Simulation summary

* Zr2Pd2Ag in P4/mbm: r2SCAN mean imaginary dielectric constant ε₂ due to interband transitions at wavelengths of 800 to 2500 nm 36